Calculated properties

MgTiIrGa (1 1 0) surface (F4̄3m), thickness t = 15.3 Å by r2SCAN -> work function 3.99 eV
Sc₂Ag₂Cr₃WO₁₆ (P4̄m2) by r2SCAN -> energy of formation -2.05 eV per atom
Ba2SrPd4Sn3 (P-4m2), neutral Sn vacancy (5-fold site), 30-atom cell by PBEsol -> density of states within about 0.4 eV of the Fermi level 0.607 states/eV per atom
Al₄ZrTi₂O₁₂ (R3̄) by PBEsol -> energy of mixing from Al4Ti3O12 and Al4Zr3O12 in the R-3 structure -25.04 meV/atom
Ti5Au2Al (I4/mmm), (100) surface, 6.0 Å film by HSEsol -> work function 4.14 eV
Sr₂Pd₃AuGa₄ (P4̄m2), Li_Ga (site 1 of 3), on 1 of 16 sublattice sites by r2SCAN+SOC -> density of states within about 0.4 eV of the Fermi level 0.469 states/eV per atom
MgInAlO₄ (Cm), neutral V_O (next to 1 Al, 1 In and 2 Mg), 28-site supercell, all Δμ = 0 relative to the elemental phases by rev-vdW-DF2 (remark: doubtful: it includes the strain energy of another functional's geometry) -> defect formation energy 4.76 eV
Ba₂Al (0 1 0) surface (C2/m), thickness t = 6.8 Å by PBEsol -> theoretical band gap 0.00 eV
Mo₂Si₅C₇ (R3m), In_Mo (site 2 of 2), 25% In doping by LDA -> density of states within about 0.4 eV of the Fermi level 0.219 states/eV per atom
B1 gallium(III) nitride, Br_N, on 1 of 27 sublattice sites by SevenNet-0 (machine-learned potential) -> substitution energy 4.53 eV
Rh2Cd5 (Pbam), neutral Rh vacancy, 28-atom cell by r2SCAN -> density of states within about 0.4 eV of the Fermi level 0.397 states/eV per atom
WMoCr (1 0 0) surface (P4/nmm), thickness t = 9.1 Å by HSE06 -> work function 3.88 eV
Hf2ZrFe4Ge4 (C2/m) by r2SCAN -> density of states within about 0.4 eV of the Fermi level 0.549 states/eV per atom, spin polarisation near the Fermi level -43.26 %, largest spin moment on one atom 2.521 μB
CoNi (0 0 1) surface (C2/m), thickness t = 3.8 Å by MACE-MPA-0 (machine-learned potential) -> surface energy 2.17 J/m²
MgIn₂P₂ (101̄0) surface (P6₃/mmc), thickness t = 13.6 Å by HSE06 -> density of states within about 0.2 eV of the Fermi level 0.336 states/eV per atom
LaHCl₂ (P6₃/mmc) by LDA -> theoretical widest gap near the Fermi level 3.944 eV, theoretical gap between filled and empty levels 3.944 eV
YPdGe₂ (1 1 0) surface (P2₁/m), thickness t = 8.6 Å by HSE06 (remark: doubtful: it includes the strain energy of another functional's geometry) -> surface energy 0.93 J/m²
Hf₅IrNi₂ (Fmmm), neutral V_Hf (15-fold site), 32-site supercell, all Δμ = 0 relative to the elemental phases by r2SCAN -> defect formation energy 2.74 eV
Sr₅Si₂As (I4/mcm), neutral V_Sr (8-fold site), 32-atom supercell by MS-PBEl -> density of states within about 0.4 eV of the Fermi level 0.395 states/eV per atom
CsCl₂ (I4/mmm) by PBEsol -> theoretical widest gap near the Fermi level 2.529 eV, theoretical gap between filled and empty levels 2.529 eV
LaZnSbO (R3̄m), neutral V_Zn, 32-site supercell, all Δμ = 0 relative to the elemental phases by HSE06 (remark: doubtful: it includes the strain energy of another functional's geometry) -> defect formation energy 1.26 eV
Ba₂MgCu₃As₄ (P4̄m2), neutral Cᵢ, 30-atom supercell by r2SCAN -> largest shift of a host atom 0.605 Å
Fe3Ge (Pm-3m), Ru substituting for Fe, 1 in 24 by PBEsol -> density of states within about 0.4 eV of the Fermi level 0.907 states/eV per atom, spin polarisation near the Fermi level -51.24 %, largest spin moment on one atom 2.219 μB
MgLa2ZrO6 (P21/c), (010) surface, 11.5 Å film by HSE06 -> mean distance to the nearest neighbour 2.109 Å, distance between the film's outermost nuclei 10.53 Å, shortest distance between two atoms 1.956 Å
ZrSnS₄ (C2/m), nanosheet, 2-layer by HISS -> ionization potential 7.66 eV
V₂MoAl (P4₂/mmc) by r2SCAN -> energy of formation -0.20 eV per atom
RaCo₂F₆ (P3̄1m) by r2SCAN -> largest spin moment on one atom 2.738 μB
NaBaHgBi (F-43m), (110) surface, 8.5 Å film by HSE06 -> theoretical band gap 0.59 eV
LaY₃In₂ (1 1 0) surface (Pmc2₁), thickness t = 14.0 Å by HSE06 -> work function 3.50 eV
Zr₆C₂N (P3̄1m), Ti_Zr, on 1 of 18 sublattice sites by r2SCAN -> lattice constant c 5.366 Å, mean distance from the doped site to its 3 nearest neighbours 2.161 Å, change in volume per atom -1.196 %
Nb9Te4Se2 (C2/m) by rev-vdW-DF2 -> energy of mixing from Nb3Te2 and Nb3Se2 in the I4/mmm structure 4.114 meV/atom
CrTi₂ZrN₄ (112̄0) surface (R3m), thickness t = 4.6 Å by PBEsol -> mean distance to the nearest neighbour 1.986 Å, distance between the film's outermost nuclei 3.164 Å, shortest distance between two atoms 1.807 Å